Computed values

formula  symmetry  system  method  remark  result
body-centered cubic W  -  -2% biaxial strain in the (001) plane  PBEsol  doubtful  strain energy 22.59 meV atom⁻¹
Pb₄As  I4/mmm, no. 139  +3% shear strain between [100] and [001]  SevenNet-0 (machine-learned potential)  -  strain energy 0.610 meV atom⁻¹; shearing stress (τ) 0.203 GPa
CdHgSe2  P3m1  +1.2% uniaxial strain along [1-100]  PET-OMAD-S (machine-learned potential)  -  strain energy 0.506 meV atom⁻¹; uniaxial normal stress (compression negative) 0.474 GPa
Ta₅NbN₆  P6̄, no. 174  +2.4% uniaxial strain along [11-20], other dimensions held  PET-OMAD-S (machine-learned potential)  -  strain energy 9.399 meV atom⁻¹; uniaxial normal stress (compression negative) 11.07 GPa
HfPtSe₃Te  P3m1, no. 156  -2% biaxial strain in the (0001) plane  optB88-vdW  -  strain energy 8.971 meV atom⁻¹; half-trace of the in-plane stress tensor (compression negative) -2.750 GPa
ferroelectric orthorhombic ZrO₂  -  +1% biaxial strain in the (100) plane  rigid-ion Morse (force field)  -  strain energy 3.745 meV atom⁻¹; half-trace of the in-plane stress tensor (compression negative) 5.236 GPa
InAl₂N₃  Cm, no. 8  +0.8% biaxial strain in the (100) plane  PET-OMat-S+D3(BJ) (machine-learned potential)  -  strain energy 1.544 meV atom⁻¹; half-trace of the in-plane stress tensor (compression negative) 2.513 GPa
Sr₃Ti₂HfO₉  P4/mmm, no. 123  +2.25% biaxial strain in the (001) plane  PET-OMat-S (machine-learned potential)  -  strain energy 13.66 meV atom⁻¹; half-trace of the in-plane stress tensor (compression negative) 7.140 GPa
Al₆As₅Sb  P3m1, no. 156  +1% biaxial strain in the (0001) plane  PET-MAD-S 1.6 (machine-learned potential)  -  strain energy 2.015 meV atom⁻¹; half-trace of the in-plane stress tensor (compression negative) 1.358 GPa
Ti₂PdZn  P4/mmm, no. 123  -1% biaxial strain in the (001) plane  MACE-MPA-0 (machine-learned potential)  -  strain energy 1.050 meV atom⁻¹; half-trace of the in-plane stress tensor (compression negative) -1.055 GPa
Al2TeSe  -  sheet, +2% biaxial strain in its plane  PET-OMat-S+D3(BJ) (machine-learned potential)  -  strain energy 6.547 meV atom⁻¹; avg. in-plane σ2D (tension > 0) 1.506 N/m
C40 VSi2  P6422  -2.4% uniaxial strain along [11-20], other dimensions held  SevenNet-0 (machine-learned potential)  -  strain energy 5.953 meV atom⁻¹; uniaxial normal stress (compression negative) -6.561 GPa